Simulation summary

crystal; case; functional; remark; total energy difference with respect to the wurtzite phase [meV per formula unit]
rock salt Al0.75Sc0.25N with In on 8.33% of the cation sites; stress-free, one quasi-random Al32Sc12In4N48 cell; HSE06 on r²SCAN+rVV10 geometries; the same calculation in r2SCAN+rVV10 missed its lab check; 228.0
layered hexagonal AlN co-doped with 4.17 cat% Li and 4.17 cat% V, held flat; fully relaxed Al44Li2V2N48 supercell, one special quasi-random structure; GGA-PBEsol; not checked against measurements; 128.5